Relaxed structures from a DFT study of N on O's site next to Y on Al's site in Al2O3 (R-3c)

They can include metastable forms, forms that only their symmetry keeps from distorting, and reference structures, such as a clean host or a free molecule. Many lattices were held, and may come from another functional. Learned potentials proposed many of the starting structures, and made any amorphous part.

A supercell with the defect (31 Al, 1 N, 47 O and 1 Y atoms, charge +1), relaxed in r2SCAN:
80
Lattice="4.7596 8.2438 0 9.5191 0 0 4.7596 -2.7479 -8.6642" pbc="T T T"
Al 9.533 0 -8.432
Al 14.251 -0.005 -8.45
Al 11.892 4.144 -8.409
Al 16.646 4.15 -8.443
O 7.873 -0.037 -7.665
O 14.97 1.515 -7.687
O 5.612 -1.386 -7.633
O 10.455 -1.38 -7.59
O 12.618 -0.107 -7.589
O 10.222 1.488 -7.585
O 12.779 2.742 -7.608
O 8.052 2.795 -7.609
O 10.23 3.993 -7.596
O 15.009 3.988 -7.579
O 12.659 5.599 -7.596
O 17.378 5.614 -7.597
Al 7.146 1.43 -6.957
Al 9.49 5.459 -6.776
Al 14.296 5.487 -6.757
Al 11.855 1.357 -6.742
Al 11.914 -1.388 -6.262
Al 14.149 2.744 -6.344
Al 9.507 2.735 -6.241
Y 7.064 -1.202 -5.888
O 6.23 2.325 -5.461
O 4.071 -1.462 -5.423
O 9.06 -1.501 -5.383
O 11.208 0.097 -5.408
N 6.219 0.759 -5.406
O 8.62 1.362 -5.4
O 13.264 1.423 -5.416
O 11.136 2.611 -5.402
O 8.706 4.187 -5.428
O 13.548 4.23 -5.429
O 10.839 5.266 -5.405
O 15.803 5.418 -5.427
Al 9.608 0.023 -4.553
Al 11.901 4.065 -4.563
Al 4.638 0.101 -4.517
Al 7.195 4.201 -4.468
Al 11.873 1.399 -4.087
Al 9.53 5.48 -4.094
Al 14.327 5.496 -4.09
Al 7.204 1.375 -3.919
O 10.326 7.025 -3.381
O 8.07 -0.061 -3.295
O 5.711 4.111 -3.267
O 12.626 5.405 -3.314
O 3.301 0.033 -3.229
O 10.245 1.256 -3.234
O 7.868 2.888 -3.247
O 12.622 2.87 -3.245
O 10.435 4.115 -3.218
O 7.9 5.409 -3.228
O 15.048 6.982 -3.212
O 5.487 1.302 -3.143
Al 4.744 2.779 -2.379
Al 9.534 2.75 -2.388
Al 7.162 6.888 -2.377
Al 11.909 6.85 -2.394
Al 9.551 -0.015 -1.903
Al 4.764 0.057 -1.886
Al 7.133 4.134 -1.875
Al 11.887 4.112 -1.93
O 1.669 -0.111 -1.064
O 6.416 -0.113 -1.091
O 4.021 1.514 -1.058
O 8.76 1.479 -1.128
O 10.968 2.739 -1.087
O 6.216 2.768 -1.065
O 4.037 4.048 -1.121
O 8.777 4.003 -1.102
O 6.422 5.619 -1.081
O 11.172 5.621 -1.12
O 8.629 6.879 -1.116
O 13.355 6.876 -1.095
Al 9.515 5.494 -0.293
Al 2.376 1.376 -0.188
Al 7.136 1.382 -0.235
Al 4.769 5.512 -0.25

A supercell with the defect (31 Al, 1 N, 47 O and 1 Y atoms, charge +1), relaxed in HSE06:
80
Lattice="4.7596 8.2438 0 9.5191 0 0 4.7596 -2.7479 -8.6642" pbc="T T T"
Al 14.249 -0.006 -8.45
Al 9.533 -0.001 -8.432
Al 11.892 4.145 -8.407
Al 16.645 4.151 -8.442
O 7.873 -0.039 -7.666
O 14.967 1.514 -7.69
O 5.612 -1.385 -7.633
O 10.455 -1.381 -7.589
O 12.617 -0.108 -7.59
O 10.221 1.488 -7.585
O 12.778 2.742 -7.608
O 8.051 2.795 -7.608
O 10.23 3.993 -7.595
O 15.009 3.987 -7.578
O 12.657 5.6 -7.596
O 17.378 5.614 -7.596
Al 7.144 1.428 -6.967
Al 9.49 5.458 -6.776
Al 14.294 5.487 -6.757
Al 11.854 1.356 -6.743
Al 11.914 -1.388 -6.26
Al 14.147 2.743 -6.345
Al 9.506 2.735 -6.237
Y 7.06 -1.196 -5.899
O 6.22 2.296 -5.463
O 4.072 -1.462 -5.423
O 9.05 -1.501 -5.38
O 11.206 0.096 -5.409
N 6.22 0.769 -5.408
O 8.62 1.361 -5.4
O 13.262 1.421 -5.418
O 11.136 2.611 -5.402
O 8.707 4.189 -5.427
O 13.55 4.229 -5.429
O 10.844 5.273 -5.403
O 15.803 5.421 -5.424
Al 9.607 0.023 -4.555
Al 11.902 4.066 -4.565
Al 4.64 0.102 -4.52
Al 7.199 4.212 -4.464
Al 11.873 1.399 -4.087
Al 9.535 5.484 -4.093
Al 14.326 5.498 -4.088
Al 7.206 1.371 -3.914
O 10.327 7.026 -3.38
O 8.071 -0.061 -3.291
O 5.713 4.113 -3.268
O 12.627 5.402 -3.31
O 3.302 0.033 -3.23
O 10.245 1.256 -3.235
O 7.867 2.889 -3.249
O 12.622 2.87 -3.246
O 10.436 4.115 -3.219
O 7.904 5.412 -3.226
O 15.049 6.983 -3.212
O 5.487 1.302 -3.143
Al 4.745 2.779 -2.381
Al 9.534 2.751 -2.39
Al 11.91 6.848 -2.394
Al 7.162 6.889 -2.378
Al 9.551 -0.015 -1.902
Al 4.765 0.057 -1.885
Al 7.132 4.134 -1.871
Al 11.888 4.112 -1.93
O 1.669 -0.111 -1.065
O 6.416 -0.114 -1.09
O 4.021 1.514 -1.059
O 8.76 1.479 -1.128
O 10.968 2.739 -1.088
O 6.216 2.768 -1.065
O 4.038 4.047 -1.121
O 8.777 4.003 -1.103
O 6.422 5.62 -1.08
O 11.172 5.621 -1.12
O 8.629 6.88 -1.115
O 13.356 6.876 -1.094
Al 4.769 5.512 -0.25
Al 9.515 5.494 -0.295
Al 2.376 1.375 -0.193
Al 7.136 1.382 -0.235

A supercell with the defect (31 Al, 1 N, 47 O and 1 Y atoms, charge +1), relaxed in PBEsol:
80
Lattice="4.7596 8.2438 0 9.5191 0 0 4.7596 -2.7479 -8.6642" pbc="T T T"
Al 9.534 -0.002 -8.43
Al 14.253 -0.003 -8.445
Al 11.893 4.147 -8.406
Al 16.645 4.151 -8.441
O 7.875 -0.046 -7.66
O 14.971 1.519 -7.683
O 5.618 -1.382 -7.627
O 10.457 -1.381 -7.591
O 12.618 -0.108 -7.589
O 10.22 1.489 -7.584
O 12.778 2.741 -7.611
O 8.057 2.8 -7.607
O 10.232 3.993 -7.596
O 15.007 3.989 -7.58
O 12.652 5.605 -7.589
O 17.379 5.616 -7.597
Al 7.154 1.428 -6.961
Al 9.494 5.462 -6.778
Al 14.29 5.49 -6.759
Al 11.856 1.357 -6.745
Al 11.913 -1.39 -6.26
Al 14.151 2.746 -6.343
Al 9.509 2.738 -6.24
Y 7.057 -1.188 -5.884
O 6.228 2.319 -5.454
O 4.073 -1.464 -5.423
O 9.051 -1.5 -5.39
O 11.209 0.096 -5.408
N 6.218 0.768 -5.409
O 8.613 1.363 -5.402
O 13.264 1.424 -5.416
O 11.137 2.61 -5.403
O 8.709 4.191 -5.429
O 13.551 4.231 -5.427
O 10.845 5.273 -5.411
O 15.798 5.415 -5.43
Al 9.604 0.023 -4.558
Al 11.903 4.068 -4.566
Al 4.641 0.098 -4.522
Al 7.189 4.19 -4.476
Al 11.873 1.399 -4.085
Al 9.528 5.479 -4.095
Al 14.326 5.495 -4.089
Al 7.207 1.37 -3.911
O 10.325 7.026 -3.38
O 8.075 -0.068 -3.296
O 5.71 4.107 -3.268
O 12.626 5.402 -3.312
O 3.301 0.032 -3.228
O 10.243 1.256 -3.234
O 7.87 2.889 -3.245
O 12.622 2.869 -3.244
O 10.438 4.116 -3.221
O 7.898 5.406 -3.228
O 15.046 6.983 -3.216
O 5.489 1.298 -3.147
Al 4.744 2.776 -2.38
Al 9.536 2.751 -2.389
Al 11.909 6.847 -2.395
Al 7.16 6.886 -2.381
Al 9.551 -0.015 -1.902
Al 4.764 0.054 -1.887
Al 7.134 4.136 -1.876
Al 11.889 4.112 -1.928
O 1.669 -0.11 -1.064
O 6.419 -0.115 -1.094
O 4.021 1.513 -1.059
O 8.762 1.479 -1.129
O 10.969 2.739 -1.084
O 6.216 2.768 -1.066
O 4.038 4.046 -1.118
O 8.78 4.002 -1.101
O 6.422 5.622 -1.082
O 11.172 5.622 -1.118
O 8.627 6.88 -1.113
O 13.354 6.875 -1.095
Al 4.77 5.512 -0.252
Al 9.514 5.496 -0.294
Al 2.376 1.375 -0.187
Al 7.137 1.383 -0.238

A supercell with the defect (31 Al, 1 N, 47 O and 1 Y atoms, charge +1), relaxed in RPBE:
80
Lattice="4.7596 8.2438 0 9.5191 0 0 4.7596 -2.7479 -8.6642" pbc="T T T"
Al 9.533 -0.002 -8.428
Al 14.254 -0.003 -8.444
Al 11.893 4.146 -8.407
Al 16.646 4.151 -8.442
O 7.877 -0.044 -7.654
O 14.974 1.516 -7.681
O 5.615 -1.381 -7.623
O 10.455 -1.382 -7.592
O 12.621 -0.105 -7.589
O 10.223 1.485 -7.584
O 12.775 2.741 -7.612
O 8.053 2.8 -7.607
O 10.233 3.995 -7.598
O 15.009 3.993 -7.582
O 12.654 5.6 -7.589
O 17.382 5.612 -7.598
Al 7.154 1.429 -6.955
Al 9.495 5.461 -6.779
Al 14.291 5.489 -6.761
Al 11.857 1.356 -6.745
Al 11.914 -1.392 -6.26
Al 14.152 2.747 -6.344
Al 9.509 2.737 -6.24
Y 7.057 -1.189 -5.869
O 6.234 2.352 -5.451
O 4.073 -1.459 -5.423
O 9.055 -1.497 -5.393
O 11.21 0.092 -5.408
N 6.216 0.773 -5.405
O 8.617 1.362 -5.403
O 13.268 1.426 -5.416
O 11.135 2.612 -5.402
O 8.706 4.186 -5.43
O 13.548 4.228 -5.428
O 10.847 5.267 -5.414
O 15.802 5.412 -5.432
Al 9.607 0.025 -4.559
Al 11.904 4.066 -4.565
Al 4.64 0.101 -4.521
Al 7.186 4.179 -4.481
Al 11.873 1.399 -4.084
Al 9.525 5.477 -4.097
Al 14.328 5.495 -4.091
Al 7.205 1.37 -3.908
O 10.328 7.023 -3.385
O 8.069 -0.07 -3.301
O 5.705 4.106 -3.268
O 12.628 5.405 -3.315
O 3.297 0.032 -3.227
O 10.244 1.258 -3.234
O 7.873 2.884 -3.246
O 12.624 2.866 -3.243
O 10.433 4.115 -3.221
O 7.898 5.408 -3.231
O 15.048 6.979 -3.216
O 5.489 1.302 -3.143
Al 4.743 2.777 -2.378
Al 9.535 2.751 -2.388
Al 11.908 6.846 -2.395
Al 7.161 6.885 -2.382
Al 9.552 -0.016 -1.902
Al 4.763 0.055 -1.885
Al 7.134 4.136 -1.878
Al 11.888 4.111 -1.927
O 1.668 -0.106 -1.064
O 6.417 -0.112 -1.095
O 4.018 1.51 -1.056
O 8.76 1.474 -1.129
O 10.973 2.738 -1.083
O 6.22 2.769 -1.066
O 4.035 4.05 -1.117
O 8.778 4.005 -1.101
O 6.42 5.618 -1.083
O 11.17 5.618 -1.12
O 8.631 6.879 -1.116
O 13.358 6.875 -1.097
Al 4.77 5.511 -0.252
Al 9.515 5.495 -0.294
Al 2.376 1.374 -0.181
Al 7.137 1.384 -0.238
